{"formula": "BaCaY4O8", "sg": "F-43m, #216", "xc": "SevenNet-0 (machine-learned potential)", "formation energy per atom [eV atom⁻¹]": -3.32}
{"formula": "Ca2Mg4Zn(0001) slab", "sg": "R-3m, #166", "case": "7.4 Å thick layer", "xc": "r2SCAN meta-GGA", "remark": "doubtful", "density of states within about 0.2 eV of the Fermi energy [states/eV per atom]": 0.545}
{"formula": "RbSr2TaO5(010) slab", "sg": "Immm, #71", "case": "12.5 Å thick layer", "xc": "HSE12s", "IP [eV]": 5.96}
{"formula": "Hf2TiSe3Te3", "sg": "P3m1", "xc": "DFT-LDA", "remark": "doubtful", "density of states within about 0.4 eV of the Fermi energy [states/eV per atom]": 0.303}
{"formula": "In2SSeTe", "sg": "Cm", "case": "sheet, 1 layer", "xc": "r2SCAN+D3(BJ)", "remark": "doubtful", "EA [eV]": 5.01}
{"formula": "Ga8P5As3", "sg": "R3m, #160", "case": "neutral P vacancy (site 4 of 5), supercell size: 48 atoms, reference: pure elements", "xc": "r2SCAN meta-GGA", "ΔE_f [eV]": 3.92}
{"formula": "HfTi2N4", "sg": "Cmcm", "case": "neutral He interstitial, 42-atom cell, from the pure elements", "xc": "DFT (PBEsol)", "ΔE_f [eV]": 3.56}
{"formula": "Ba3Zn2Ge4(110) slab", "sg": "C2/m, #12", "case": "8.2 Å thick layer", "xc": "r2SCAN+rVV10", "vacuum work function [eV]": 2.99}
{"formula": "InGa5P6", "sg": "P2, #3", "case": "neutral P vacancy (next to 3 Ga and 1 In), supercell size: 24 atoms, reference: pure elements", "xc": "DFT (PBEsol)", "ΔE_f [eV]": 2.77}
{"formula": "Ti3Ru2", "sg": "P4/mmm, #123", "xc": "DFT (PBEsol)", "computed energy gap [eV]": 0.00}
{"formula": "In3PAs2(100) slab", "sg": "Imm2, #44", "case": "6.4 Å thick layer", "xc": "vdW-DF-C09", "EA [eV]": 4.47}
{"formula": "Na2CdSnCl6", "sg": "R3, #146", "case": "I substitutional on Cl (site 1 of 2), 1/24 substitution", "xc": "r2SCAN meta-GGA", "energy of substitution [eV]": 0.96}